Simulation summary

Task: estimate the PBEsol result for the hexagonal HfRuGa(10$\bar{1}$0) surface (P$\bar{6}$2m) (6.1-Å-thick slab).
Answer: work function 4.31 eV